Simulation summary

Within GGA-PBEsol, InPdCoSc [#216] is found to have a lowest zone-center optical phonon frequency (negative if imaginary) of 140.3 cm^-1.
CuKC₂ [#123] was studied in vdW-DF3-opt2, where its CBM effective mass equals 0.53 m_0.
Ni₇Mn [#225] (-0.75% biaxial strain in the (001) plane) was studied in HSE, where its computed band gap equals 0.0 eV.
Within vdW-DF-C09, WLaN₂ [#123] (remark: without LO-TO splitting) is found to have a highest-frequency Γ mode without LO–TO splitting of 630 cm^-1.